Calculated properties

As1 Nb1 Rh1 [Pnma]
functional: optB86b-vdW
electronic density of states near the Fermi level (within about 0.4 eV): 0.677 states/eV per atom

Se3 Y1 Zr1 [P-1], neutral Y vacancy, 30 atoms/cell
functional: TM
electronic density of states near the Fermi level (within about 0.4 eV): 0.356 states/eV per atom